Calculated properties

1. aqueous cleavage of the Si-Si bond of SiH2(NH2)-SiH3 (a cluster model of silicon-rich nitride) by water, extra explicit H2O: 3, medium: pure water, mechanism: associative: PBE0-D3(BJ)/SMD//B3LYP-D4 (remark: this method missed its lab check; the change with temperature is unreliable) log10 of the per-bond transition state theory rate in s⁻¹ at 80 °C in pure H2O 1.8, log10 of the per-bond transition state theory rate in s⁻¹ at 160 °C in pure H2O 2.4
2. C interstitial near the nitrided SiO₂/4H-SiC interface on the polar faces, 0.6 Å into the amorphous SiO2 from interface 2, the C face, (000-1), of 4H-SiC against nitrided SiO2, bonded to 1 N + 1 O + 1 Si at charge +2, bonded to 1 N + 1 O + 2 Si at charge -2: DFT-r2SCAN (remark: one site in one model; includes a wider rearrangement of the stack; the same calculation in HSE06 missed its lab check) effective correlation energy U_eff at charge state -1 0.63 eV
3. the reaction HfNCl* + H* → HfN* + HCl* on Hf/N-terminated HfN(100): harmonic transition-state theory on RPBE//rev-vdW-DF2 (remark: freeing the products takes more than this barrier; the path's real top is probably higher; only an estimate, as no saddle converged; a reactant or product has no intact minimum) log10 of the site-normalized forward rate constant in s⁻¹ at unit coverages, 200 °C -17.2, log10 of the site-normalized forward rate constant in s⁻¹ at unit coverages, 300 °C -11.7, log10 of the site-normalized forward rate constant in s⁻¹ at unit coverages, 400 °C -7.8
4. Ru (P6₃/mmc), Cu_Ru-N_i pair, 96-site supercell, pair separation 3.32 Å, 3 common host neighbors, N coordinated by 6 Ru: DFT-r2SCAN shortest nitrogen-ruthenium distance 2.00 angstrom
5. amorphous In-Ga-Zn-O (In:Ga:Zn = 1:3:2), O atom (bonded to 1 In, 2 Ga and 1 Zn; 3.02 Å from the defect) at interstitial H (charge +1; as a hydroxyl; nearest metals Zn at 2.5 Å, Zn at 2.5 Å, In at 2.6 Å, In at 2.7 Å and In at 2.8 Å): DFT-r2SCAN (remark: not checked against measurements; a learned potential made the glass; without the cell's charged background, about 0.2 eV higher per unit of positive charge; with the core hole its sign may differ) O 1s XPS binding energy shift (initial-state approximation) referenced to the mean of all O sites in the defect-free film 0.29 eV, initial-state chemical shift of the O 1s XPS binding energy from the same atom's defect-free value 0.14 eV
6. hexagonal GeO₂, H–F complex (Hᵢ–F(O)), charge +1, spin 1/2, about C1 symmetry, nucleus: O with 2 Ge at 1.74 to 1.76 Å, 3.24 Å from the atom with the most spin: r2SCAN on HSE06 geometries (remark: this charge is never the stable one) ¹⁷O nuclear quadrupole coupling e²Qq/h -7.25 MHz, ∫(ρ↑ − ρ↓) dV over the atom's Voronoi cell 0.020 electrons
7. zinc-blende Si₀.₅Ge₀.₅, vacancy–C complex (V(Si)–C(Si)), an ordered alloy, charge +1, Cs symmetry, local vibrational mode: the 2nd highest of 3: PBEsol at r2SCAN's lattice (remark: the cell may be too small; may depend on the cell's size and k-points) harmonic vibrational frequency 523 cm^-1
8. diamond cubic Si (Fd-3m), F–Pt complex (Fᵢ–Pt(Si)), total magnetic moment 1 μB for q = 0 and 0 μB for q = -1, metastable configuration at q = 0: HISS (remark: such values missed their lab check) relaxation energy in charge state 0, from the equilibrium geometry of charge state -1 0.15 eV, mean number of phonons emitted (Huang–Rhys factor) on relaxing in charge state 0 from the charge -1 geometry 8.2, accepting-mode phonon energy ħΩ for charge state 0, along the 0/-1 configuration coordinate 18 meV, relaxation energy in charge state -1, from the equilibrium geometry of charge state 0 0.16 eV, mean number of phonons emitted (Huang–Rhys factor) on relaxing in charge state -1 from the charge 0 geometry 8.5, accepting-mode phonon energy ħΩ for charge state -1, along the 0/-1 configuration coordinate 19 meV
9. gas-phase protolysis Sc(MeCp)3 + N2H4 → Sc(NH2NH)(MeCp)2 + MeCpH, MeCpH: 1-methylcyclopentadiene: PBE0-D3(BJ)//ωB97X-D3(BJ) (remark: the same calculation in ωB97M-V missed its lab check on transition metals' reaction enthalpies) ΔH_rxn at 298 K -19.1 kJ/mol
10. intermediate in the gas-phase ligand-exchange reaction NiCl₂ + Ga(CH₃)₃ → Ni(CH₃)Cl + Ga(CH₃)₂Cl, triplet spin state, new bonds formed and old bonds not yet broken: ωB97M-V//ωB97X-D3(BJ) (remark: not checked against measurements) H(298 K) − ΣH(free reactants, 298 K) -90.6 kJ/mol
11. wurtzite ZnO doped with 25% Ca on the cation sites, (0001) film, in-plane biaxial strain +3%, a single quasi-random Zn₃₆Ca₁₂O₄₈ configuration: DFT-PBEsol (remark: not checked against measurements) a-axis lattice constant 3.466 angstrom, c lattice parameter 5.010 angstrom
12. Cu (Fm-3m), Re randomly substituted for Cu, defect-to-lattice-site ratio 12.0:100, frozen ions, orientationally averaged: LDA + Kubo-Greenwood on PBEsol geometries residual electrical resistivity 144 μΩ·cm, ρ_res/c (c = defect concentration) 12 μΩ cm per % of sites